Na2LiClBr2 [P3m1]
functional: DFT (PBEsol)
electron effective mass: 0.35 m_0

W₃MoSe₈ [Pmm2], +3% equibiaxial strain in (010)
functional: GFN1-xTB (tight binding)
electron effective mass: 0.86 m_0

NbOBr₃ [C2/m]
functional: rVV10
electron effective mass: 1.81 m_0

LaSO [Cmce], +0.75% uniaxial deformation along [100]
functional: r2SCAN meta-GGA
electron effective mass: 0.67 m_0